- bilayer Ta2PdSe6: r2SCAN+rVV10 (remark: this method failed a lab check: work of separation) work of separation 0.339 J/m2
- W(110)/Ti-ended Ti2SnC(0001) interface: r2SCAN+rVV10 work of separation 5.08 J/m2, adhesion work (no more than twice the surface energy of the metal) 5.08 J/m2, contact angle 72.7 °, interfacial separation 2.39 Å
- cubic ZnS(110) on GdAlO3(001): r2SCAN+rVV10 work of separation 1.44 J/m2, closest atomic contact across the interface 2.00 Å, interface dipole (ID) 0.926 eV
- Fd-3m ZrMo2(100) on P21/c Co2Al9(001): r2SCAN+rVV10 work of separation 4.25 J/m2, closest atomic contact across the interface 2.54 Å, CPD -0.318 eV
- CaO(100) on NaMgF3(101): r2SCAN+rVV10 work of separation 0.710 J/m2, closest atomic contact across the interface 2.16 Å, interface dipole (ID) -1.06 eV
- orthorhombic perovskite BaTiO3(100) on CaIn2P2(0001), lattice match 2: r2SCAN+rVV10 work of separation 0.991 J/m2, closest atomic contact across the interface 2.12 Å, interface dipole (ID) -0.436 eV
- Ba5Sb4(100) on BaSnO3(100): r2SCAN+rVV10 work of separation 1.58 J/m2, closest atomic contact across the interface 2.59 Å, interface dipole (ID) 0.752 eV
- Sn(110) on ZrSiSe(001): r2SCAN+rVV10 work of separation 0.398 J/m2, closest atomic contact across the interface 2.96 Å, CPD -0.313 eV
- Al(111) on NbGe2(0001): r2SCAN+rVV10 work of separation 2.91 J/m2, closest atomic contact across the interface 2.72 Å, CPD -0.145 eV
- P63/mmc Pm(0001) on P63/mmc Mg(0001): r2SCAN+rVV10 work of separation 1.74 J/m2, closest atomic contact across the interface 3.24 Å, CPD -0.539 eV
- R3m GeTe(11-20) on Fm-3m RbCl(100), fit 2: r2SCAN+rVV10 work of separation 0.196 J/m2, closest atomic contact across the interface 3.52 Å, interface dipole (ID) 0.0673 eV
- Ti4O5(001) on TeO2(101): r2SCAN+rVV10 (remark: this method failed a lab check: work of separation) work of separation 2.40 J/m2
- Ni(001)/Ta-ended ε-TaN-structured TaN(0001) interface: r2SCAN+rVV10 work of separation 5.65 J/m2, adhesion work (no more than twice the surface energy of the metal) 5.65 J/m2, contact angle 20.1 °, interfacial separation 1.82 Å
- RuTe2(100) on SrTiO3(100): r2SCAN+rVV10 work of separation 0.437 J/m2, closest atomic contact across the interface 2.98 Å, interface dipole (ID) -0.175 eV
- R32 Ni3S2(10-11) on Fm-3m AcH2(110): r2SCAN+rVV10 work of separation 1.67 J/m2, closest atomic contact across the interface 2.72 Å, CPD 2.92 eV
- hexagonal GaN(11-20) on Ge2ON2(110): r2SCAN+rVV10 work of separation 2.89 J/m2, closest atomic contact across the interface 1.85 Å, interface dipole (ID) -0.239 eV